At the HSE06-D3(BJ)//r2SCAN+rVV10 with a ωB97M-V cluster correction level, the etch step H(g) → H (on the site's own Si), with the surface's Si-Ge parted (the first reaction of H• near the Si-Ge back bond of (*Ge)(*GeCl)(*Si)SiCl) on (100)-(2×1) Si0.5Ge0.5 with one Cl on each dimer atom (cell area 1.22 nm²) (remark: not checked against measurements; one random arrangement of the alloy) shows an adsorption energy E_ads prior to reaction, with negative values for exothermic adsorption of 0.03 eV and an E(product) − E(separated reactants) of -1.39 eV.
At the HSE06-D3(BJ)//r2SCAN+rVV10 level, the ligand transfer F* + AlCl3 → Cl* + AlFCl2, which hands Cl to the added Al atom (originally bonded to 5 F) on α-AlF3(01-12) decorated with a single added AlF3 unit (cell area 1.92 nm²) (remark: not checked against measurements) shows an adsorption energy E_ads prior to reaction, with negative values for exothermic adsorption of -2.43 eV, an overall reaction energy, separated reactants to separated products of 0.07 eV, a ΔE from separated reactants to adsorbed products, prior to desorption of -1.48 eV and a desorption energy (E_des) of the gas-phase product of 1.55 eV.
At the RPBE//r2SCAN+rVV10 level, the ligand transfer F* + AlCl(CH3)2 → CH3* + AlFCl(CH3), which hands CH3 to the added Zn atom (originally bonded to 5 F) on ZnF2(110) slab with one more ZnF2 unit (cell area 1.65 nm²) (remark: not checked against measurements) shows an adsorption energy E_ads prior to reaction, with negative values for exothermic adsorption of -1.10 eV.
According to HSE06-D3(BJ)//r2SCAN+rVV10 with a CCSD(T) cluster correction, the etch step (*Ge)SiH2(OH) + H(g) → *Ge• + SiH3(OH)(g) (H• breaking the last Si-Ge back bond, from the Si side) on H-terminated Ge(111) with one H per top-layer Ge atom (cell area 1.25 nm²) (remark: not checked against measurements) has an adsorption energy E_ads prior to reaction, with negative values for exothermic adsorption of 0.03 eV, an overall reaction energy, separated reactants to separated products of -1.07 eV, a ΔE from separated reactants to adsorbed products, prior to desorption of -1.34 eV and a desorption energy (E_des) of the gas-phase product of 0.28 eV.
According to RPBE//r2SCAN+rVV10, the etch step Br2(g) → Br (on 1 O) + Br (on 1 Zr) (Br2 breaking its Br-Br bond) on bare monoclinic ZrO2(-111) (1.33 nm² cell) (remark: not checked against measurements) has an adsorption energy ΔE_ads of the unreacted species (more negative = more strongly bound) of -0.02 eV and an E(product) − E(separated reactants) of 0.41 eV.
At the HSE06-D3(BJ)//r2SCAN+rVV10 with a CCSD(T) cluster correction level, the etch step (*O)3SiF + HF(g) → (*O)2SiF2 + *OH (HF breaking the Si-O back bond; biaxially strained by -4%) on α-cristobalite SiO2(101) at a single-silanol coverage of 4.9 groups/nm² (in-plane cell area of 1.50 nm²) (remark: not checked against measurements) shows an adsorption energy ΔE_ads of the unreacted species (more negative = more strongly bound) of -0.64 eV and an E(product) − E(separated reactants) of 0.31 eV.
According to r2SCAN+rVV10, the etch step ClF3(g) → ClF2 (near the surface, with no covalent bond to it) + F (on 3 Mo), where the ClF2 is held as an anion (ClF3 breaking its Cl-F bond) on monolayer MoS2 with one in 16 top-layer S atoms missing (in-plane cell area of 1.40 nm²) (remark: not checked against measurements) has an adsorption energy ΔE_ads of the unreacted species (more negative = more strongly bound) of -0.42 eV and an E(product) − E(separated reactants) of -4.15 eV.
At the HSE06-D3(BJ)//r2SCAN+rVV10 level, the ligand transfer F* + SiHCl(CH3)2 → H* + SiFCl(CH3)2, which hands H to a top Hf atom (originally bonded to 5 F and 3 O) on fluorinated m-HfO2(-111) with 18.3 F/nm² (cell area 1.31 nm²) (remark: not checked against measurements; the starting site has a lower form; the surface is metastable, as it has a lower form) shows an adsorption energy E_ads prior to reaction, with negative values for exothermic adsorption of -0.75 eV, a ΔE from separated reactants to adsorbed products, prior to desorption of 0.12 eV and an energy of reaction from isolated reactants to desorbed products, with the surface in its most stable structure found of 0.24 eV.
According to rev-vdW-DF2//r2SCAN+rVV10, the reaction Si2H6(g) → SiH3* + SiH3* (dissociative adsorption; SiH3 goes to the In atom and SiH3 to the P atom) at two bonded surface atoms (bare In and bare P) on clean InP (111)A substrate with the (2×2) surface structure (surface supercell of 1.80 nm²) (remark: not checked against measurements) has an E_ads of the unreacted molecule (negative = bound) of -0.34 eV and an energy of the product relative to the separated reactants of -0.36 eV.
According to rev-vdW-DF2//r2SCAN+rVV10, the etch step (*Si)3CH + NF2(g) → (*Si)3C• + NHF2(g) (NF2• taking H) on 4H-SiC(000-1) surface with each topmost C atom terminated by one H atom (in-plane cell area of 0.98 nm²) (remark: not checked against measurements; on the hexagonally stacked one of this polytype's two terraces) has an adsorption energy ΔE_ads of the unreacted species (more negative = more strongly bound) of -0.17 eV and an overall reaction energy (isolated reactants to isolated products) of 1.08 eV.
According to rev-vdW-DF2//r2SCAN+rVV10, the etch step F2(g) → F (on a further Si and its neighbour Si) + F (on the site's own Si), with the surface's Si-Si parted (the first reaction of F2 near the Si-Si chain bond of (*Si)(*SiH)SiF2; once the site has reacted with 1 HF) on Si(110) surface with each topmost Si atom bonded to one H atom (in-plane cell area of 1.25 nm²) (remark: not checked against measurements) has an adsorption energy ΔE_ads of the unreacted species (more negative = more strongly bound) of -0.10 eV and an E(product) − E(separated reactants) of -5.96 eV.
According to RPBE//r2SCAN+rVV10, the reaction N-H* + Ti(NMe2)4 → N-Ti(NMe2)3* + HNMe2 (first ligand exchange) on NH2/H-terminated AlN(10-10) (one NH2 per surface Al, one H per surface N) (simulation cell of area 0.93 nm²) (remark: not checked against measurements) has a binding energy of the reactant to the surface (negative if bound) of 0.64 eV and an overall reaction energy at the most favourable site found (isolated reactants → isolated products) of 0.75 eV.
At the HSE06-D3(BJ)//r2SCAN+rVV10 level, the ligand transfer F* + Si(CH3)3(OCH3) → OCH3* + SiF(CH3)3, which hands OCH3 to a top Zn atom (originally bonded to 4 F and 1 O) on fluorinated hexagonal wurtzite (P6_3mc) ZnO(10-10) with 11.9 F/nm² (cell area 1.34 nm²) (remark: not checked against measurements; the surface is metastable, as it has a lower form) shows an adsorption energy E_ads prior to reaction, with negative values for exothermic adsorption of -0.78 eV, an overall reaction energy, separated reactants to separated products of -0.47 eV, a ΔE from separated reactants to adsorbed products, prior to desorption of -1.07 eV, a desorption energy (E_des) of the gas-phase product of 0.60 eV and an energy of reaction from isolated reactants to desorbed products, with the surface in its most stable structure found of -0.57 eV.
According to r2SCAN+rVV10, the reaction N2H4 → NHNH2* + H* (dissociative adsorption) on bare Ta(110) (1.23 nm² cell) (remark: not checked against measurements) has an E_ads of the unreacted molecule (negative = bound) of -1.89 eV and an energy of the product relative to the separated reactants of -3.92 eV.
At the rev-vdW-DF2//r2SCAN+rVV10 level, the etch step (*N)(*O)2Si(OH) + H2O(g) → (*O)2Si(OH)2 + *NH (H2O breaking the Si-N back bond) on amorphous Si2N2O with 1.7 NH2, 3.4 OH and 3.4 NH per nm² (at the Si that starts bonded to O at 1.62, O at 1.63, O at 1.63 and N at 1.71 Å, whose 1.71 Å bond breaks, 1.18 nm² cell) (remark: not checked against measurements; one patch of a glass that a learned potential made; one site of one small amorphous model; the surface is metastable, as it has a lower form) shows an adsorption energy ΔE_ads of the unreacted species (more negative = more strongly bound) of -0.94 eV and a ΔE_rxn (separated reactants → product, best site found) of -0.27 eV.
According to ωB97M-V//r2SCAN+rVV10, the ligand transfer F* + Al(CH3)3 → CH3* + AlF(CH3)2, which hands CH3 to a top Sc atom (originally bonded to 5 F; already with 1 CH3 in place of as many F) on ScF3(100) at its fivefold site (1.62 nm² cell) (remark: not checked against measurements) has an adsorption energy E_ads prior to reaction, with negative values for exothermic adsorption of -1.88 eV, an overall reaction energy, separated reactants to separated products of 1.42 eV, a ΔE from separated reactants to adsorbed products, prior to desorption of -0.76 eV and a desorption energy (E_des) of the gas-phase product of 2.18 eV.
According to HSE06-D3(BJ)//r2SCAN+rVV10, the reaction AsH3(g) + CH3* → AsH2* + CH4(g) (exchange with a surface group; the molecule's H atom bonds to the surface group's C atom, and the rest of the molecule stays on the surface) at a surface Ga atom on otherwise clean GaP(001) with the (2×4) mixed-dimer reconstruction (H adsorbed on a neighbouring P atom, 2.36 nm² slab cell) (remark: not checked against measurements) has an E_ads of the unreacted molecule (negative = bound) of -0.72 eV, a reaction energy ΔE, separated reactants → separated products of -0.76 eV, an energy of the adsorbed products relative to the separated reactants, before desorption of -0.92 eV and an E_des of the gaseous product of 0.15 eV.
According to RPBE//r2SCAN+rVV10, the etch step CH3F(g) → CH3 (on 2 Ni) + F (on 2 Ni) (CH3F breaking its C-F bond) on clean Ni(100) (cell area 0.96 nm²) (remark: not checked against measurements) has an adsorption energy E_ads prior to reaction, with negative values for exothermic adsorption of 0.25 eV and an E(product) − E(separated reactants) of -0.50 eV.
According to ωB97M-V//r2SCAN+rVV10, the reaction H(g) + CH3* → CH4(g) (abstraction by a radical) at a surface C atom on otherwise H-covered C(001)-2×1 (diamond) (H adsorbed on a neighbouring C atom, 1.01 nm² slab cell) (remark: not checked against measurements) has an E_ads of the unreacted molecule (negative = bound) of 0.04 eV, a reaction energy ΔE, separated reactants → separated products of -0.64 eV, an energy of the adsorbed products relative to the separated reactants, before desorption of -0.78 eV and an E_des of the gaseous product of 0.14 eV.
According to RPBE//r2SCAN+rVV10, the ligand transfer F* + Si(CH3)3(NMe2) → NMe2* + SiF(CH3)3, which hands NMe2 to a top Al atom (originally bonded to 2 O and 2 F) on non-crystalline Al2O3 with 7.2 F atoms per square nanometre (cell area 1.11 nm²) (remark: not checked against measurements; one patch of a glass that a learned potential made; the surface is metastable, as it has a lower form) has an adsorption energy E_ads prior to reaction, with negative values for exothermic adsorption of -0.09 eV, an overall reaction energy, separated reactants to separated products of 0.09 eV, a ΔE from separated reactants to adsorbed products, prior to desorption of 0.55 eV and a desorption energy (E_des) of the gas-phase product of -0.46 eV.
According to RPBE//r2SCAN+rVV10, the reaction O-H* + GaI3 → O-GaI2* + HI (first ligand exchange) on hydroxylated (010) surface of β-Ga2O3 with terminal and bridging OH densities of 5.8 and 5.8 nm⁻², respectively (surface supercell of 1.37 nm²) (remark: not checked against measurements) has an E_ads of the unreacted molecule (negative = bound) of 0.33 eV, a reaction energy ΔE, separated reactants → separated products of 0.18 eV, an energy of the adsorbed products relative to the separated reactants, before desorption of 0.68 eV and an E_des of the gaseous product of -0.51 eV.
At the HSE06-D3(BJ)//r2SCAN+rVV10 level, the etch step CH3Cl(g) → CH3 (on 1 Sb) + Cl (on 1 Ga) (CH3Cl breaking its C-Cl bond) on clean GaSb(110) surface (in-plane cell area of 1.58 nm²) (remark: not checked against measurements) shows an adsorption energy ΔE_ads of the unreacted species (more negative = more strongly bound) of -0.55 eV and an E(product) − E(separated reactants) of -1.50 eV.
At the r2SCAN+rVV10 level, the etch step *GaF + HF(g) → *GaF-F + H (on 1 As) (HF splitting its H-F bond; once the site has reacted with 1 HF) on clean GaAs(110) surface (in-plane cell area of 1.35 nm²) (remark: not checked against measurements) shows an adsorption energy ΔE_ads of the unreacted species (more negative = more strongly bound) of -0.97 eV.
At the ωB97M-V//r2SCAN+rVV10 level, the ligand transfer O* + CF4 → O-CF3* + F*, which hands F to a top Ti atom (originally bonded to 5 O) on bare anatase TiO2(101) (1.55 nm² cell) (remark: not checked against measurements) shows an adsorption energy E_ads prior to reaction, with negative values for exothermic adsorption of -0.30 eV and an E(product) − E(separated reactants) of -1.35 eV.